{"formula": "HfS6Te2W3", "sg": "P3m1", "xc": "r2SCAN+D3(BJ)", "remark": "doubtful: two programs disagree under rVV10", "unit cell dimension c [Å]": 25.50}